Simulation summary

Cu₂KPSe₄ (space group No. 198); r2SCAN+rVV10; density: 4.46 g/cm³; energy above competing phases: 122 meV/atom; cohesive energy: 3.31 eV/atom
NaMn11Ge11O33(CO3) (space group P1); HSE06; density: 4.55 g/cm³
Ag<sub>3</sub>Pt<sub>10</sub>Rh<sub>3</sub>Ni<sub>2</sub> (space group P-3m1); r²SCAN; density: 16.72 g/cm³; energy above competing phases: 79 meV/atom; cohesive energy: 5.06 eV/atom; states at Fermi level: 0.95 per eV per atom
Ir<sub>4</sub>TaGe (space group Cm); r²SCAN; density: 18.95 g/cm³; cohesive energy: 7.20 eV/atom; states at Fermi level: 0.322 per eV per atom
Ir<sub>4</sub>Ho<sub>2</sub>Li<sub>7</sub>B<sub>6</sub> (space group P4/mbm); PBEsol; density: 8.84 g/cm³; states at Fermi level: 0.38 per eV per atom
WSc<sub>2</sub>B<sub>3</sub> (space group Cmcm); r²SCAN; density: 7.13 g/cm³; energy above competing phases: 149 meV/atom; cohesive energy: 6.29 eV/atom; states at Fermi level: 0.56 per eV per atom
Sn<sub>2</sub>In<sub>4</sub>MgTe<sub>5</sub>I<sub>4</sub> (space group P3m1); r2SCAN+rVV10; density: 5.38 g/cm³; cohesive energy: 2.92 eV/atom
InZrCo<sub>2</sub> (space group Fm-3m); r²SCAN; density: 8.61 g/cm³; energy above competing phases: -34 meV/atom; cohesive energy: 4.69 eV/atom; states at Fermi level: 0.28 per eV per atom
NbZr<sub>2</sub>Ge<sub>2</sub> (space group Cmmm); r²SCAN; density: 7.47 g/cm³; energy above competing phases: 35 meV/atom; cohesive energy: 5.93 eV/atom; states at Fermi level: 0.36 per eV per atom
Lu<sub>2</sub>Ca<sub>3</sub>O<sub>6</sub> (space group C2/m); r²SCAN; density: 5.95 g/cm³; energy above competing phases: 86 meV/atom; cohesive energy: 6.33 eV/atom
Ta2PtC (space group P63/mmc); r²SCAN; density: 16.68 g/cm³; energy above competing phases: 80 meV/atom; cohesive energy: 7.97 eV/atom; states at Fermi level: 0.67 per eV per atom
LaBi7Sc8O24 (space group R3); r²SCAN; density: 7.09 g/cm³; cohesive energy: 5.71 eV/atom
Ru<sub>8</sub>Y<sub>3</sub>CsGe<sub>4</sub>Si<sub>2</sub>As<sub>2</sub> (space group P4/mmm); r²SCAN; density: 7.39 g/cm³; energy above competing phases: 10 meV/atom; cohesive energy: 5.43 eV/atom; states at Fermi level: 0.47 per eV per atom
Hf2Ni2InSb (space group I-42d); r²SCAN; density: 10.53 g/cm³; energy above competing phases: -78 meV/atom; cohesive energy: 5.14 eV/atom
Tl2Sc6N3S2 (space group P-3m1); r²SCAN; density: 6.23 g/cm³; energy above competing phases: 61 meV/atom; cohesive energy: 5.40 eV/atom; states at Fermi level: 0.35 per eV per atom
V<sub>2</sub>NbTiO<sub>9</sub>F (space group P4/n); r2SCAN+U+rVV10; density: 3.89 g/cm³; energy above competing phases: -5 meV/atom